Pd3Fe in Pmmn by DFT-PBE → density 10.61 g/cm³, mean distance to the nearest neighbour 2.726 Å, lattice constant a 4.446 Å, lattice constant b 5.528 Å, lattice constant c 4.777 Å, shortest distance from Pd to another atom 2.725 Å